Calculated properties

- MgAg5Cl12 (space group No. 12): r²SCAN+rVV10 other spins edge below the valence band top 0.08 eV, other spins edge above the conduction band bottom 0.07 eV
- ThTl2I2Br4 (space group No. 12): r²SCAN+rVV10 mean Bader basin volume (Tl) 34.4 Å³, mean Bader basin volume (Th) 21.5 Å³, mean Bader basin volume (I) 48.3 Å³, mean Bader basin volume (Br) 38.7 Å³
- antiperovskite Ca3GeN: r²SCAN reflectance (450 nm) 25 %, reflectance (550 nm) 16 %, reflectance (633 nm) 11 %, reflectance (650 nm) 12 %
- Sn3Ni12Ta (space group No. 123), Mössbauer hyperfine parameters of 119Sn: r²SCAN mean isomer shift against CaSnO3 or SnO2 1.38 mm/s